DFT results

Calculations on the gas-phase oxygen transfer Ir(hfac)(CO)2 + N2O → IrO(hfac)(CO)2 + N2 (hfac: hexafluoroacetylacetonate) with PW6B95-D3(BJ)//ωB97X-D3(BJ) (remark: the same calculation in ωB97M-V missed its lab check on transition metals' reaction enthalpies) yield a reaction enthalpy at 298 K of 44.1 kJ/mol.

Calculations on the gas-phase insertion WBr5 + SiF2 → W(SiBrF2)Br4 with ωB97M-V//ωB97X-D3(BJ) (remark: this method missed its lab check on transition metals' reaction enthalpies; strong spin-orbit coupling is left out; an atom bridges the metal and another atom in the product) yield a reaction enthalpy at 298 K of -149.2 kJ/mol, a Gibbs energy of reaction at 100 °C and 1 bar of -81.1 kJ/mol, a Gibbs energy of reaction at 200 °C and 1 bar of -62.3 kJ/mol, a Gibbs energy of reaction at 300 °C and 1 bar of -43.5 kJ/mol and a Gibbs energy of reaction at 400 °C and 1 bar of -24.8 kJ/mol.

Calculations on the gas-phase protolysis SnCl2 + CH3C(O)OH → Sn(CH3C(O)O)Cl + HCl with r2SCAN-D4//ωB97X-D3(BJ) yield a reaction enthalpy at 298 K of -9.1 kJ/mol.

With PW6B95-D3(BJ)//ωB97X-D3(BJ), we obtain for the gas-phase abstraction Ru(C2H5)Cp(CO)2 + Cl → Ru(CH3CH)Cp(CO)2 + HCl (remark: the same calculation in ωB97M-V missed its lab check on transition metals' reaction enthalpies) a reaction enthalpy at 298 K of -29.4 kJ/mol.